Calculated properties

r²SCAN gives cesium platinide (space group P6₃/mmc, No. 194) a bulk modulus of 17 GPa.